{"compound": "MgNiCr₃O₈", "space_group": "#4", "method": "PBE+U", "a-axis lattice constant [Å]": 5.037, "lattice constant b [Å]": 9.402, "unit cell dimension c [Å]": 5.878, "conventional-cell β [degrees]": 90.10}